First-principles data

crystal & space group & theory & remark & highest Γ-point phonon frequency [1/cm] \\
\hline
TaWO5(ClO2) & P-1 & DFT (r2SCAN) & without LO-TO splitting & 990 \\